Computed values

## Ga3Al2Sb5 (Cm), Zn substituting for Al (site 2 of 2), 1 in 6
SevenNet-l3i5 (machine-learned potential) results
ΔE_sub: 0.13 eV

## Cu2NiSnSe4 (I-4), Bi substituting for Sn, 1 in 4
PET-OMat-S (machine-learned potential) results
ΔE_sub: 0.66 eV

## InGaAl3N5 (R3m), Pb substituting for In, 1 in 4
SevenNet-0 (machine-learned potential) results
ΔE_sub: 1.83 eV

## Hf₈Al₃Ge (hafnium aluminum germanide) (No. 89), zinc on the aluminum site (site 2 of 3), site fraction 1/6
SevenNet-0 (machine-learned potential) results
ΔE_sub: 0.51 eV

## Ge₃Si₇ (No. 160), phosphorus on the germanium site (site 2 of 3), site fraction 1/9
PET-OMat-S (machine-learned potential) results
ΔE_sub: 0.09 eV

## hcp cobalt metal (No. 194), platinum substitutional, site fraction 1/36
MACE-MPA-0 (machine-learned potential) results
ΔE_sub: -0.12 eV

## Li-Pd-Ga compound LiPdGa₂ (No. 225), copper on the palladium site, site fraction 1/8
r²SCAN results
remark: doubtful: it includes the strain energy of another functional's geometry
ΔE_sub: 1.33 eV

## MoSSe (No. 187), antimony on the selenium site, +2% biaxial strain in the (0001) plane, 1/8 doping
revPBE results
remark: doubtful: it includes the strain energy of another functional's geometry
ΔE_sub: 1.91 eV

## Ge₂SiN₄ (No. 9), indium on the germanium site (site 1 of 2), site fraction 1/8
PBE+D3(BJ) results
remark: doubtful: it includes the strain energy of another functional's geometry
ΔE_sub: 2.02 eV

## Pt₃S₂Se₄ (No. 164), bismuth on the platinum site (next to 6 Se), site fraction 1/12
r2SCAN+D3(BJ)-ATM results
remark: doubtful: it includes the strain energy of another functional's geometry
ΔE_sub: 1.38 eV

## Cd₄Se₃Te (No. 156), indium on the cadmium site (site 2 of 4), site fraction 1/16
r²SCAN results
ΔE_sub: 0.88 eV

## Ga₃SbS₄ (No. 139), tin on the antimony site, site fraction 1/4
PET-MAD-S 1.6 (machine-learned potential) results
ΔE_sub: -0.75 eV

## 1T-platinum(IV) selenide, chlorine on the selenium site, site fraction 1/18
PBE+D3(BJ) results
ΔE_sub: 0.46 eV

## CuPt-ordered InGaAs₂ (No. 160), silicon on the gallium site, site fraction 1/7
AM05 results
remark: doubtful: it includes the strain energy of another functional's geometry
ΔE_sub: 1.25 eV

## LaRhGe3 (I4mm), Ga substituting for Ge (4-fold site), 1 in 15
WC results
remark: doubtful: it includes the strain energy of another functional's geometry
ΔE_sub: -0.04 eV

## cubic Laves phase ScNi₂, tantalum on the scandium site, site fraction 1/8
r²SCAN results
remark: doubtful: it includes the strain energy of another functional's geometry
ΔE_sub: 1.13 eV

## SnSiGe₂ (No. 115), arsenic on the germanium site, site fraction 1/16
r²SCAN results
ΔE_sub: 0.42 eV

## KLaTi₂O₆ (potassium lanthanum titanium oxide) (No. 25), nitrogen on the oxygen site (site 4 of 4), site fraction 1/24
GGA-PBE results
remark: doubtful: it includes the strain energy of another functional's geometry
ΔE_sub: 4.94 eV

## Cu₂InAlO₄ (copper indium aluminum oxide) (No. 164), silicon on the aluminum site, site fraction 1/4
GGA-PBEsol results
remark: doubtful: it includes the strain energy of another functional's geometry
ΔE_sub: 2.83 eV

## ZrTa₅C₆ (zirconium tantalum carbide) (No. 164), boron on the carbon site (site 1 of 3), site fraction 1/24
GGA-PBEsol results
ΔE_sub: 0.08 eV

## WMoS₃Te (No. 156), chlorine on the tellurium site, site fraction 1/4
optB88-vdW results
remark: doubtful: it includes the strain energy of another functional's geometry
ΔE_sub: -1.05 eV

## HfZr2TiO8 (Fmm2), S substituting for O (4-fold site), 1 in 16
MACE-MPA-0 (machine-learned potential) results
ΔE_sub: 3.97 eV

## NbMoN₂ (niobium molybdenum nitride) (No. 187), tungsten on the niobium site, site fraction 1/8
r²SCAN results
ΔE_sub: 1.93 eV

## Ge2Si (P3m1), Ga substituting for Si (site 3 of 4), 1 in 12
GGA-PBEsol results
ΔE_sub: 0.07 eV

## CoNiCu2 (P4mm), Au substituting for Cu (next to 8 Cu and 4 Ni), under -3.6% of biaxial strain in the (001) plane, 1 in 18
DFT-LDA results
ΔE_sub: 0.54 eV

## TaW₃S₆Te₂ (No. 156), antimony on the tellurium site (9-fold site), site fraction 1/6
r2SCAN+D3(BJ) results
ΔE_sub: 0.16 eV

## CdSnO3 (R32), Sb substituting for Sn, 1 in 6
r²SCAN results
remark: doubtful: it includes the strain energy of another functional's geometry
ΔE_sub: 1.16 eV

## Cs₂RbTaO₈ (cesium rubidium tantalum oxide) (No. 121), nitrogen on the oxygen site (7-fold site), site fraction 1/16
GGA-PBE results
remark: doubtful: it includes the strain energy of another functional's geometry
ΔE_sub: 2.55 eV

## Au-Sn-In compound AuSn₂In₂ (No. 5), lithium on the gold site (site 1 of 2), site fraction 1/6
GGA-PBEsol results
ΔE_sub: 0.35 eV

## Ti₄S₂Se₃Te₃ (No. 156), bromine on the tellurium site (site 3 of 3), site fraction 1/9
PBE+D3(BJ) results
ΔE_sub: -1.23 eV

## rock-salt magnesium selenide, antimony on the selenium site, site fraction 1/16
LAK results
remark: doubtful: it includes the strain energy of another functional's geometry
ΔE_sub: 4.02 eV

## InBi (F-43m), Pb substituting for In, 1 in 16
RPBE results
remark: doubtful: it includes the strain energy of another functional's geometry
ΔE_sub: 0.35 eV